Calculated properties

1. PtAl2 in Fm-3m, Li on Pt's site: r²SCAN Bader charge of Li 0.79 e, magnetic moment of Li 0 μB, relaxation volume 2.5 Å³, shortest Li-Al distance 2.62 Å
2. substitutional Li on the Ta site in amorphous Ta75Si25, average over sites: r²SCAN (remark: a learned potential made the glass) Bader charge of Li 0.81 e, Bader volume of Li 2.9 Å³, magnetic moment of Li 0 μB, distance from Li to its nearest atom 2.38 Å
3. molybdenum mononitride (MoN) in Pnma, orthorhombic, Li interstitial defect: r²SCAN Bader charge of Li 0.78 e, magnetic moment of Li 0 μB, relaxation volume 6.6 Å³, shortest Li-N distance 1.74 Å, shortest Li-Mo distance 2.25 Å